r2SCAN ΔSCF on r2SCAN+rVV10 geometries predicts that a surface O atom (bonded to 2 H and 2 La; donating an H bond to Cl, donating an H bond to O; 0.2 Å above the adsorbate-free surface's top heavy atom) beside intact adsorbed HfCl4 on hydroxylated hexagonal La2O3(0001), with 10.0 OH per nm² (coverage 0.83 per nm²) (remark: its lab check passed, but had no case like this; one of several forms of this termination; the surface is metastable, as it has a lower form; the substrate's O line converged slowly; a bond of the surface opens) has an O 1s initial-state shift vs. the substrate line of 2.19 eV.